DFT results

Ca<sub>2</sub>AsI in R-3m was studied in HSE06, where its calculated E<sub>gap</sub> equals 2.28 eV.

Within PBEsol's harmonic phonons, Zn<sub>2</sub>GeS<sub>4</sub> in I-42m is found to have a band gap shift due to zero-point motion in a fixed cell of -136 meV and a fixed-cell bandgap shift ΔE<sub>g</sub> at T = 300 K of -276 meV.